[r2SCAN on HSE06 geometries] C (Fd-3m), S on C's site next to S on C's site, charge +1, spin 1/2, about C2h symmetry, nucleus: C with 3 C at 1.47 to 1.55 Å and 1 S at 1.67 Å, 1.67 Å from the atom with the most spin, mean of 2 alike (remark: in a test radical the isotropic part was over 25% off the all-electron value): A_iso(¹³C) = -5.89 MHz, b(¹³C) (where A∥ = a + 2b) = -0.99 MHz
[rev-vdW-DF2] Mo3Si(110) surface reaction SiCl4* → SiCl3* + Cl* (Si-terminated slab, 8.9 at./nm² of preadsorbed Si), 1.35 nm² cell: length of the breaking Si-Cl bond in the transition state = 2.19 Å, modulus of the imaginary harmonic frequency of the transition structure on a rigid slab = 78 cm^-1, net Bader charge of the adsorbate at the transition state = -0.36 e, zero-point energy correction to the forward activation energy = -0.03 eV
[rev-vdW-DF2] H2O2(ads) on clean Pd(111), coverage 0.95 per nm², intact (remark: the same calculation in r2SCAN+rVV10 missed its lab check; at best metastable, as a reacted form is lower in r2SCAN+rVV10): ΔE_ads (negative means binding) = -0.49 eV
[optB88-vdW//rev-vdW-DF2] dissociation of adsorbed SiF2CH3 into SiFCH3* and F* on Si-terminated Mo5Si3(110) (remark: the same calculation in rev-vdW-DF2 missed its lab check): activation energy from the adsorbed reactant = 0.53 eV
[ωB97X-D3(BJ)] ligand redistribution SiHCl3(g) + GeH4(g) → SiH2Cl2(g) + GeH3Cl(g): length of the newly formed Si–H bond in the first product = 1.47 Å, Mayer bond index for the Si-H bond formed in the first product = 0.94, Hirshfeld charge q(Si) in the first product = 0.35 e, newly formed Ge–Cl bond distance in product 2 = 2.15 Å, MBO(Ge–Cl) for the new bond in the second product = 1.01, Hirshfeld atomic charge of Ge in the second reaction product = 0.33 e
[DFT-r2SCAN] cubic gallium(III) antimonide, H_{i}–Be_{Ga} center, charge 0, C3v symmetry, local vibrational mode: the 4th highest of 4, a bend or wag of H across its bonds to Be and Sb, 2-fold degenerate: harmonic frequency ω = 262 cm^-1
[PBE0-D3(BJ) on r2SCAN+rVV10 geometries] PSG with a cation fraction P/(P + Si) of 1/9 (model Si32P4O74), reaction P-O + CH3OH → P-OCH3 + H-O of one molecule with one P-O bond, at one 1.58 Å bond picked for a low transition state, with the attacked P bonded to 4 O, and the leaving O to 1 P and 1 Si at an angle of 137° to the bond (remark: the same calculation in r2SCAN+rVV10 missed its lab check on reaction energies; the glass is a bond-switching model): reaction energy ΔE referenced to the isolated molecule and the bare glass, negative if favorable = -0.31 eV
[DFT-r2SCAN] amorphous Ga2O3, Ga atom (bonded to 4 O at 1.83 to 1.88 Å) (the higher in coupling of 2 such), defect-free, quenched sample 5 (remark: such values missed their lab check; a learned potential made the glass): ⁷¹Ga NMR quadrupolar coupling parameter C_Q = 11.8 MHz, quadrupolar asymmetry = 0.26
[HSE06 at r2SCAN's lattice] cubic yttrium(III) oxide (#206), H_{i}–Si_{Y} center, charge +2, C1 symmetry, local vibrational mode: the highest of 7, mainly a stretch of O-H (remark: rough, as the stretch pulls hard on its neighbours): harmonic frequency ω = 3387 cm^-1
[DFT-r2SCAN] amorphous GaZnO_x (Ga/Zn = 1/5), Zn atom (bonded to 4 O; 3.93 Å from the defect) at interstitial H (charge -1; as a hydroxyl; nearest metals Zn at 2.5 Å, Zn at 2.5 Å, Zn at 2.6 Å, Zn at 2.6 Å and Zn at 2.9 Å) (remark: not checked against measurements; a learned potential made the glass; it may ionize in a larger cell; metals trap two of the electrons, and in HSE06 such forms are almost never as stable as charge +1; includes a lasting rearrangement of the glass; without the cell's charged background, about 0.2 eV higher per unit of positive charge; with the core hole its sign may differ): initial-state contribution to the Zn 1s binding energy shift from the average over Zn atoms in the defect-free film = 0.25 eV, initial-state contribution to the Zn 1s binding energy shift, referenced to the same atom with no defect present = -0.04 eV
[PW6B95-D3(BJ)//ωB97X-D3(BJ)] intermediate of the gas-phase silylation Rh(EtCp)(cod) + SiH4 → Rh(SiH3)(cod) + EtCpH, singlet, whose only reacting bonds are the old Rh-C and the new Rh-Si; EtCpH: 1-ethylcyclopentadiene, cod: 1,5-cyclooctadiene (remark: not checked against measurements): enthalpy at 298 K with respect to the infinitely separated reactants = 20.0 kJ/mol
[r2SCAN+rVV10] bare C54-TiSi2(001), surface Si atom (bonded to 2 Si and 4 Ti, and to Ti of the adsorbate; 0.1 Å below the adsorbate-free surface's top heavy atom) beside reacted Ti(NEtMe)4 (split into C9H24N3Ti (on Si and Ti) and C3H8N (on Ti)), coverage 0.64 per nm² (remark: the thin slab distorts; the surface is metastable, as it has a lower form; other products may be lower): d_min(Si–Si) = 2.43 Å, Si-Si bond length (max) = 2.54 Å, shortest Si–Ti bond = 2.57 Å, longest Si–Ti bond length = 2.80 Å, Si–Ti(ads) bond length = 2.66 Å
[TASK on r2SCAN geometries] GaN (space group P63mc) with 1.39% Cl occupancy of the N sites (6.1×10²⁰ Cl atoms per cm³), periodic array of neutral dopants, at the undoped r2SCAN lattice, no spin-orbit coupling (remark: not checked against measurements): number of conduction electrons per impurity atom = 2
[ωB97M-V/SMD//B3LYP-D4] aqueous oxidation of the Si-B bond of SiH2(OH)-BH3⁻ (a cluster model of boron-doped silicon) by ClO⁻, 3 further explicit waters, etchant at 1 mol/L, one-step oxidation (remark: this method missed its lab check; continuum solvation is poor at so high a charge; only the oxidant's O transfer was searched, and its Cl transfer may be much faster): electronic part (gas phase) of the Gibbs activation barrier at 25 °C = 264.5 kJ/mol, ΔΔG‡_solv (continuum model, 25 °C) = -241.2 kJ/mol, ZPE part of the Gibbs barrier (25 °C) = 7.8 kJ/mol, thermal contribution to the activation enthalpy (excluding zero-point energy) at 25 °C = -1.0 kJ/mol, −TΔS‡ at 25 °C = 52.4 kJ/mol
[DFT-r2SCAN] amorphous indium gallium zinc oxide with an atomic ratio of In:Ga:Zn = 10:1:1, O atom (bonded to 4 In at 2.15 to 2.24 Å), defect-free, quenched sample 5 (remark: such values missed their lab check; a learned potential made the glass): oxygen-17 quadrupolar coupling C_Q = -1.17 MHz, quadrupolar asymmetry = 0.61
[DFT-r2SCAN] amorphous indium gallium zinc oxide with an atomic ratio of In:Ga:Zn = 3:1:1, O vacancy holding one H (charge 0; as H on metal; the missing O was bonded to 3 In; nearest metals In at 2.0 Å, In at 2.1 Å, In at 2.1 Å, Ga at 3.5 Å and In at 3.8 Å) (remark: not checked against measurements; a learned potential made the glass; it may ionize in a larger cell; this form is never the stable one in HSE06): second-moment width √M_2 of the full In, Ga and H ESR hyperfine envelope = 467.0 mT, square root of the second central moment of the full EPR spectrum due to In, Ga and H hyperfine interactions without the nucleus contributing most = 38.3 mT, spin participation number divided by the number of atoms in the cell (N ≈ 170) = 0.042
[one-shot HSE06 on r2SCAN+rVV10 orbitals and geometries] freestanding (001)-oriented Hf0.5Zr0.5O2 thin film 6 cation layers thick, cut from the ferroelectric orthorhombic Pca2_1 phase, polar axis c, Hf and Zr in alternate planes, 1×2 cell, with 1 × (O²⁻ added on the positive face and O²⁻ taken off on the negative face) per 53 Å² cell (remark: not checked against measurements; it may have no barrier to the lower form; rough, as the bare film leaves this phase; only metastable): ΔE per added surface charge pair vs. the bare slab (ΔE < 0 is favorable) = 3.080 eV
[r2SCAN+rVV10] single adatom of Sn on a one-layer-thick MoSe2 sheet (remark: this method missed its lab check on metal adatoms): E_b of the adatom relative to the free atom (negative = bound) = -1.116 eV
[HSE06+rVV10 on r2SCAN+rVV10 geometries] one Zr atom on a free-standing 1H-MoTe2 monolayer with a top-bottom Te vacancy pair at the closest possible separation (remark: not checked against measurements; a trap on the path costs more to leave; leaving the opening costs more): energy barrier for passing through the monolayer from the landing site = 0.83 eV
[DFT-HSE06] V_N–2H complex near the Al2SiO5/GaN(0001) interface, 1.5 Å into the GaN from interface 1, the Ga face, (0001), of GaN against Al2SiO5 (remark: one site in one model; its depth differs with its charge): total spin magnetic moment (q = +1) = 0.00 Bohr magnetons
[DFT-r2SCAN] hafnium at the Σ5 (001) twist grain boundary in face-centered cubic rhodium, one solute atom per 0.72 nm² (remark: only its sign was checked against measurements): Δ(2γ_int) per solute atom in the Rice-Wang model, solute at its most stable site on either fracture surface (negative = embrittling) = 0.06 eV, change in work of separation per area, solute in the most favourable surface site on either side of the fracture = 0.01 J m⁻²
[r2SCAN on HSE06 geometries] HfO2 (Pca21), Ta on Hf's site next to Y on Hf's site, charge -1, spin 1/2, about C1 symmetry, nucleus: O with 1 Ta at 2.05 Å and 2 Hf at 2.12 to 2.15 Å, 2.05 Å from the atom with the most spin (remark: the electron may be partly the host's own): quadrupolar coupling constant χ of oxygen-17 = 2.51 MHz, Voronoi spin population of the atom = 0.043 electrons
[BEEF-vdW on rev-vdW-DF2 geometries] clean Al(111), ordered monolayer of the phosphonic acid C11H26NO3P (R-PO(OH)2 → RPO3H* + ½ H2, R = 11-aminoundecyl) (remark: not checked against measurements; a thicker slab binds a little more weakly; a small difference, which magnifies errors): reaction energy ΔE_r per molecule inserted into the monolayer (from 3.63 to 4.15 molecules/nm², negative if downhill) = -2.3 eV, reaction energy ΔE_r per molecule inserted into the monolayer (from 4.15 to 4.84 molecules/nm², negative if downhill) = -2.0 eV
[HSE06 band edges on the r2SCAN+rVV10 line-up] a shorted capacitor of wurtzite Al0.67Sc0.33N (0001) between W(110) electrodes, 8 cation planes thick, ordered alloy with zigzag chains of the rarer cation, bcc W strained to fit the film, abrupt single-domain model, with 1/3 N added for each outermost cation at its top interface, polarized away from the top interface (remark: this method missed its lab check): n-type Schottky barrier with polarisation pointing away from the interface = 1.58 eV, conduction-band offset from the electrode Fermi level (P toward the interface) = 1.83 eV, φ_Bp at the interface where P points from the electrode into the film = 2.65 eV, E_F − E_V at the interface that the polarisation points towards = 2.41 eV
[PBE0-D3(BJ)] gaseous IrCl3, 10 Pa in 100 Pa of N2 (remark: not checked against measurements; an entropy counts only the lowest spin's states; a ground state's spin is unsure): log₁₀ of the equilibrium monomer fraction on a formula-unit basis at 100 °C = -7.8, log₁₀ of the equilibrium monomer fraction on a formula-unit basis at 200 °C = -4.6, log₁₀ of the equilibrium monomer fraction on a formula-unit basis at 300 °C = -2.5, log₁₀ of the equilibrium monomer fraction on a formula-unit basis at 400 °C = -1.0
[PBE0-D3(BJ)//ωB97X-D3(BJ)] gas-phase reaction Al(CH3CH(CH3)O)(CH3)2 + Si(NH2)(OSiH3)3 → Al(CH3CH(CH3)O)(CH3)(NH2) + Si(CH3)(OSiH3)3, second reactant: a molecular model of an amino group on oxide; surface modeled: silicon oxynitride (remark: not checked against measurements): molar reaction enthalpy Δ_rH at T = 298 K = -30.2 kJ/mol
[r2SCAN molecular dynamics] indium(III) phosphide (#216), primary P recoil, bonded to 4 In, 144-atom cell at 0 K, kicked along [-0.08 -1 -0.75], 33° from pointing at a bonded neighbour, on a line that passes 0.7 Å from the P atom 4.1 Å ahead, one trajectory after a recoil of 15.7 eV: E_pot(t = 3.42 fs) − E_pot(perfect crystal) = 0.62 eV, E_pot(t = 5.77 fs) − E_pot(perfect crystal) = 1.85 eV, E_pot(t = 8.23 fs) − E_pot(perfect crystal) = 3.81 eV, E_pot(t = 12.41 fs) − E_pot(perfect crystal) = 6.96 eV, E_pot(t = 17.25 fs) − E_pot(perfect crystal) = 6.19 eV, E_pot(t = 26.49 fs) − E_pot(perfect crystal) = 4.38 eV
[DFT-r2SCAN] Cr at the coincidence interface of Ru(0001) with β-Si3N4(0001), one solute atom per 1.58 nm², matched at 25:3 surface cells, rotated by 30°, Si3N4 strained by 2.6% and 2.6% (remark: this method missed its lab check; an idealized interface, with no sites tried inside the Si3N4; the fracture surfaces are metastable): ΔW_sep per solute atom (Rice-Wang), solute on the Ru fracture surface, negative for embrittlement = 0.23 eV, change in the Griffith work of interfacial separation due to the solute (solute on the Ru fracture surface) = 0.02 J m⁻²
[HISS] an In vacancy near the interface of Al2O3 on In-terminated InP(001), 0.2 Å into the InP from interface 1, the upper cation-terminated (001) face of InP against Al2O3, at a site bonded to 3 O + 2 P (remark: one site in one model; shallow levels aren't counted; the defect moves or rebonds away from this site; includes a wider rearrangement of the stack): lowest-energy charge state with the Fermi level at the InP valence band edge = 3 e, most stable defect charge when the Fermi energy is at the bottom of the InP conduction band = -3 e
[DD-PBE0 on HSE06 geometries] α-quartz SiO2 (P3221), Ga on Si's site next to interstitial Na, charge +1, spin 1/2, about C1 symmetry (remark: HSE06, which gave the structure, may spread the hole too far): total gallium spin population = -0.01 electrons, total sodium spin population = 0.00 electrons, total oxygen spin population = 1.02 electrons, total silicon spin population = -0.01 electrons
[DFT-HSE06] bixbyite indium sesquioxide (#206), Mn_{In}, on the In site with 6 O neighbours at a mean 2.19 Å, net spin 3 μB at charge +1 and 4 μB at charge 0, in a metastable form at charge +1 (remark: such values missed their lab check): Franck–Condon relaxation energy in charge state +1 after a vertical transition from charge state 0 = 1.16 eV, electron–phonon coupling strength (Huang–Rhys factor) in charge state +1, from the geometry of charge state 0 = 26, accepting-mode phonon energy ħΩ for charge state +1, along the +1/0 configuration coordinate = 42 meV, Franck–Condon relaxation energy in charge state 0 after a vertical transition from charge state +1 = 1.42 eV, electron–phonon coupling strength (Huang–Rhys factor) in charge state 0, from the geometry of charge state +1 = 36, accepting-mode phonon energy ħΩ for charge state 0, along the +1/0 configuration coordinate = 37 meV
[RPBE//rev-vdW-DF2] atomic N adsorbed on Al-terminated Al3Ti(110) precovered with 10.7 N per nm², 1.4 nm² cell (remark: the same calculation in rev-vdW-DF2 missed its lab check on clean surfaces; the surface itself rearranges): formation energy (reference species: NH3(g), H2(g)) = -0.82 eV, change in adsorption energy relative to the clean surface (positive = weaker binding) = -0.79 eV